Formula  Symmetry  System  Theory  Remark  Result  experiment
Au2Na2Rb2SbP  No. 6  -  PET-MAD-S 1.6+D3(BJ) (machine-learned potential)  -  formation energy -0.5 eV/atom  -
Al2NbZr3C2  No. 156  -  r²SCAN  -  lattice constant a 3.258 Å; lattice constant c 14.42 Å; density 5.569 g/cm³; mean distance to the nearest neighbour 2.439 Å; shortest distance from C to its first shell of neighbours 2.220 Å; longest distance from C to its first shell of neighbours 2.293 Å  -
NbTaCN  No. 166  +2.4% uniaxial strain along [0001]  r²SCAN  -  lattice constant a 3.129 Å; lattice constant c 31.64 Å; density 11.14 g/cm³; mean distance to the nearest neighbour 2.200 Å; shortest distance from Ta to its first shell of neighbours 2.152 Å; longest distance from Ta to its first shell of neighbours 2.311 Å  -
Fr3HF2  No. 164  -  PBEsol+SOC  -  calculated band gap 2.3 eV  -
PtNi3Ti3Sb4  No. 8  -  GW (G0W0@r2SCAN)  -  calculated smallest direct gap 1.169 eV  -
Ga5N3Sb2  No. 160  -  r²SCAN  -  density 6.169 g/cm³; mean distance to the nearest neighbour 2.206 Å; lattice constant a 3.170 Å; lattice constant c 58.83 Å; mean distance from the Sb site to its 4 nearest neighbours 3.071 Å  -
Cu3Ni12Co  No. 123  -  EAM (force field)  without LO-TO splitting  highest zone-center phonon 313 cm-1  -
NbZrC2  No. 164  -  HSEsol  -  density of states within about 0.4 eV of the Fermi level 0.209 states/eV per atom; shear modulus (Hill average) 221.8 GPa; Young's modulus (Hill average) 531.3 GPa; elastic constant C11 579.9 GPa; elastic constant C12 133.2 GPa; elastic constant C13 164.4 GPa  Zr0.5Nb0.5C (alloy, Fm-3m): Young's modulus 451 GPa (before irradiation)
Ni3Pt2CoFe2  No. 47  at 8 GPa  PBEsol  -  calculated band gap 0.0 eV  -
C2MgN2Se2  No. 14  at 1.5 GPa  HSE06+D3  -  calculated smallest direct gap 4.057 eV  -
MoZn  I4/mmm  -  r2SCAN+rVV10  -  density of states within about 0.2 eV of the Fermi level 0.336 states/eV per atom  -
W3NbS3Se5  No. 156  +2% biaxial strain in the (0001) plane  r2SCAN-L  -  calculated band gap 0.0 eV  -
GaCo2Zr  No. 225  on the lattice of ZrPd2Ga  HSE06  -  magnetic moment 0.8 μB/atom  -
Sc2CF2  No. 166  -  LDA  -  formation energy -2.6 eV/atom  -
C10H10Br2N2Pd  No. 12  -1% biaxial strain in the (100) plane  r2SCAN+rVV10  -  energy relative to the unstrained cell 0.195 meV/atom; mean in-plane stress, positive in tension -0.249 GPa  -
Cs2H2Te  No. 15  -  HSE06  doubtful  hole mass (harmonic mean over directions) 2.326 m_e  -
AlPt12Si3  No. 123  -  LDA  -  volume 14 Å³/atom  -
NiCo2Fe  No. 119  +0.8% biaxial strain in the (001) plane  PBEsol  -  volume 11 Å³/atom  -
Y3In3ZrTe8  R-3m  -  PET-OMAD-S (machine-learned potential)  -  formation energy -0.9 eV/atom  -
MnZr2Mg2  No. 139  -3% uniaxial strain along [110]  CHGNet 0.3.0 (machine-learned potential)  -  energy relative to the unstrained cell 2.074 meV/atom; uniaxial stress, positive in tension -0.896 GPa  -
SnLuO  No. 129  on the lattice of GdSnO  PBEsol  -  density of states within about 0.2 eV of the Fermi level 0.196 states/eV per atom  -
Z phase (CrTaN)  -  -  RPA@r2SCAN  -  formation energy -0.8 eV/atom  -
GaAl3Mg2O8  No. 166  -  optPBE-vdW  doubtful: it includes the strain energy of another functional's geometry  formation energy -3.0 eV/atom  -
C4H6N4O3Te2  No. 2  -  r2SCAN+D4  -  volume 12 Å³/atom  -
VO  F-43m  -  PBEsol+DMFT  not the ground state  largest lasting moment of a d shell in the paramagnet 2.291 μB; largest instantaneous moment of a d shell 2.586 μB  -
C2H4N2S2  P21/c  -  HISS+SOC  -  calculated smallest direct gap 3.645 eV; hole mass (harmonic mean over directions) 1.757 m_e  -
BeZn4Se3Te2  Imm2  -  r2SCAN0  -  calculated smallest direct gap 3.151 eV  -
MoAl6O12  No. 148  -  PBEsol  -  volume 9 Å³/atom  -
BiAgSb2Te4  No. 47  -  r²SCAN  -  volume 30 Å³/atom  -
Pt3Co2Rh2Ir  No. 69  -  PBEsol  -  formation energy 0.0 eV/atom  -
cadmium hafnate (CdHfO3)  No. 148  -  r²SCAN  -  volume 13 Å³/atom  -
CdMo3  No. 223  -  LDA  -  density of states within about 0.2 eV of the Fermi level 0.595 states/eV per atom  -